rhombohedral GaIn4AsSb4 (R3m, #160) by r2SCAN meta-GGA => energy of formation -0.22 eV/atom
trigonal RuAg4Cu5 (P3m1, #156) by r2SCAN meta-GGA (remark: doubtful) => energy of formation 0.18 eV/atom
cubic ReCo2Ge (Fm-3m, #225) by r2SCAN meta-GGA => energy of formation 0.22 eV/atom
Mg2HgS2Te (Cm) by PET-MAD-S 1.6 (machine-learned potential) => energy of formation -1.02 eV/atom
triclinic MgSb4O8 (P-1, #2) by DFT-LDA (remark: doubtful: it includes the strain energy of another functional's geometry) => energy of formation -1.60 eV/atom
tetragonal NiPdSi (P4/nmm, #129) by RPA@r2SCAN => energy of formation -0.59 eV/atom
rhombohedral copper aluminum dioxide (CuAlO2) (R3m, #160) by MACE-MPA-0 (machine-learned potential) => energy of formation -1.79 eV/atom
hexagonal BaLiSi (P63/mmc, #194) by r2SCAN meta-GGA (remark: doubtful: it relaxed to a cell whose proportions differ from the given one's by over 8%) => energy of formation -0.21 eV/atom
orthorhombic Ru4Pt (Immm, #71) by LAK (remark: doubtful: it includes the strain energy of another functional's geometry) => energy of formation 0.04 eV/atom
orthorhombic LaY3As4 (Cmmm, #65) by PET-OMat-S (machine-learned potential) => energy of formation -1.54 eV/atom
orthorhombic Pt3Cu2Al (Cmmm, #65) by SG4 => energy of formation -0.52 eV/atom
tetragonal Ba2RuMgN (P4/mmm, #123) by HSE06 hybrid DFT => energy of formation -0.17 eV/atom
monoclinic Zr2Sn2S7Se (Cm, #8) by DFT (PBEsol) => energy of formation -0.91 eV/atom
monoclinic TiSnSSe3 (Cm, #8) by r2SCAN+rVV10 => energy of formation -0.86 eV/atom
trigonal Sr2CN2Cl2 (P-3m1, #164) by DFT (PBEsol) => energy of formation -1.57 eV/atom
tetragonal HfMnPt2 (P4/mmm, #123) by DFT (PBEsol) => energy of formation -0.81 eV/atom
tetragonal KInSe2 (I-42d, #122) by RPA@r2SCAN => energy of formation -1.03 eV/atom
orthorhombic BiMoN3 (Ama2, #40) by WC => energy of formation -0.16 eV/atom
monoclinic Be2Sn2P3Bi (C2, #5) by rVV10 => energy of formation -0.08 eV/atom
rhombohedral LiAuCl2 (R-3m, #166) by r2SCAN meta-GGA => energy of formation -1.18 eV/atom
tetragonal Hg4SSe2Te (I-42m, #121) by r2SCAN meta-GGA (remark: doubtful) => energy of formation -0.21 eV/atom
monoclinic CaSnCl4 (C2/m, #12) by HSE06 hybrid DFT (remark: doubtful: it includes the strain energy of another functional's geometry) => energy of formation -1.73 eV/atom
Ta2Pb (I4/mmm) by r2SCAN meta-GGA => energy of formation 0.29 eV/atom
rhombohedral Mg2Ti3GaO8 (R-3m, #166) by r2SCAN meta-GGA => energy of formation -2.93 eV/atom
hexagonal cobalt cyanamide (CoCN2) (P63/mmc, #194) by PET-OMat-S (machine-learned potential) => energy of formation 0.19 eV/atom
tetragonal CaMgTl2Al (I-4m2, #119) by rSCAN (remark: doubtful: it includes the strain energy of another functional's geometry) => energy of formation -0.20 eV/atom
In2SnN (P63/mmc) by DFT (PBEsol) => energy of formation 0.20 eV/atom
MoRhCu4 (F-43m) by SevenNet-l3i5 (machine-learned potential) => energy of formation 0.12 eV/atom
orthorhombic ZnGa5 (Cmmm, #65) by r2SCAN+SOC (remark: doubtful: it includes the strain energy of another functional's geometry) => energy of formation 0.13 eV/atom
monoclinic NbPtS2Se2 (Cm, #8) by BEEF-vdW (remark: doubtful: it includes the strain energy of another functional's geometry) => energy of formation -0.56 eV/atom
NbLi7 (Fm-3m) by HSE06 hybrid DFT => energy of formation 0.51 eV/atom
monoclinic W2Ta3Ni (Cm, #8) by AM05 (remark: doubtful: it includes the strain energy of another functional's geometry) => energy of formation 0.20 eV/atom